Formula  Space group  Case  Method  Result
Zr2CuAs2  P63/mmc  -  HSE06 hybrid DFT  theoretical band-gap energy 0.00 eV
C₄H₈N₂O₂Se  P1̄, triclinic  P = 3 GPa  HSE06+D3  a-axis lattice constant 5.706 Å; lattice constant b 6.512 Å; c lattice constant 8.339 Å; theoretical density 2.244 g/cm³; nearest-neighbor distance averaged over all atoms 1.165 Å; shortest C–neighbor distance in the first coordination shell 1.070 Å